* BiKTeO6 in P312: DFT-r2SCAN electron effective mass in the ab plane 0.48 m0, electron effective mass along the c axis 1.3 m0
* Ni5Zn2GeB2 in P4/mbm: DFT-r2SCAN ω_p 3.90 eV, Fermi velocity v_F (rms) 3.77 ×10⁵ m/s, bulk resistivity × electron mean free path 13.2 ×10⁻¹⁶ Ω m², minimum plasma frequency 3.18 eV, largest principal plasma frequency 5.04 eV, resistivity × MFP along the best axis 8.61 ×10⁻¹⁶ Ω m²
* BeRh3Ce2 in R-3m: DFT-r2SCAN Fermi-level DOS projected onto Ce 5d orbitals (per eV per Ce atom) 0.42, Fermi-level DOS projected onto Ce 4f orbitals (per eV per Ce atom) 1.24, Fermi-level DOS projected onto Rh 4d orbitals (per eV per Rh atom) 0.17
* Sr2Mg4AlSn3 in P-4m2: DFT-r2SCAN colour parameter L* 75, CIE a* -3, b* -6, C*_ab 7
* TlAgPd2 in P4/mmm: DFT-r2SCAN ΔH_f -0.2 eV/atom
* ZnIrAc in P6_3/mmc: DFT-r2SCAN ΔH_f -0.6 eV/atom
* Tl2HgPu3O12 in P-1: r2SCAN+U volume per atom 18 A^3/atom
* ZnNpO4 in Cmmm: DFT-r2SCAN ΔH_f -2.5 eV/atom